Simulation summary

As measured, Sc2Se3 (Fddd) has a density of 4.55 g/cm³ (Sc2S3 type, orthorhombic, 298 K) and a cohesive energy of 4.91 eV per atom (heats of formation).
Task: estimate the r2SCAN result for scandium selenide (Sc2Se3) (space group Fddd).
Answer: ρ_calc 4.48 g/cc, decomposition energy (negative if stable) -100 meV per atom and atomization energy per atom 5.10 eV/atom

Q: What does r2SCAN give for barium gadolinium cobalt oxide (Ba4Gd2Co2O11) (space group Cm)?
A: The magnetization M is 0.21 μB per atom.

Task: estimate the r2SCAN result for NaHgVO4 (space group Cmcm).
Answer: magnetization M 0.00 μB per atom

Task: estimate the r2SCAN+rVV10 result for ArCaCl2 (space group R-3m).
Answer: magnetization M 0.00 μB per atom

Task: estimate the r2SCAN result for Ra2BaPtTe2 (space group P-3m1).
Answer: magnetization M 0.00 μB per atom

Q: What does r2SCAN give for Gd2UHfN4 (space group R3m) (remark: the magnetic order is undecided)?
A: The max. atomic moment is 6.93 μB, the volume magnetization μ_0M is 0.00 T, the Fermi-level spin polarization magnitude is 0.0 % and the E(lowest non-FM order) − E(FM) is -1 meV per magnetic atom.

Task: estimate the r2SCAN result for Rb2Te5 (space group C2/m).
Answer: E_f -0.65 eV/atom

Task: estimate the r2SCAN+rVV10 result for Cs2CuFeBr6 (space group I4/mmm).
Answer: max. atomic moment 3.81 μB, volume magnetization μ_0M 0.00 T and E(lowest non-FM order) − E(FM) -107 meV per magnetic atom

Q: What does r2SCAN give for barium cobalt hydride (Ba2CoH5) (space group I4mm)?
A: The average volume per atom is 15.3 Å³/atom.

Task: estimate the PBE result for niobium osmium boride (NbOsB) (space group Pmma).
Answer: average volume per atom 12.4 Å³/atom

Task: estimate the an optimally tuned hybrid (PBE-based, with a spin-orbit correction) result for rubidium oxide (Rb2O2) (space group Immm).
Answer: excess of the minimum direct energy gap over E_g as predicted by the optimally tuned hybrid 0.08 eV

Q: What does r2SCAN give for bismuth copper sulfide (Bi2Cu7S7) (space group R3m)?
A: The average volume per atom is 18.6 Å³/atom.

Task: estimate the r2SCAN result for CsBrF (space group I4/mmm).
Answer: ρ_calc 4.16 g/cc, decomposition energy (negative if stable) -18 meV per atom and atomization energy per atom 2.93 eV/atom

Task: estimate the PBE result for cesium tungsten fluoride (CsWF7) (space group R3m).
Answer: E_f -2.79 eV/atom

Q: What does HSE06 give for hafnium tin oxide (HfSnO4) (space group P2/c)?
A: The magnetization M is 0.00 μB per atom.

Task: estimate the r2SCAN+rVV10 result for Ni2VO4 (space group P2/m).
Answer: max. atomic moment 1.65 μB, volume magnetization μ_0M 0.86 T and E(lowest non-FM order) − E(FM) 6 meV per magnetic atom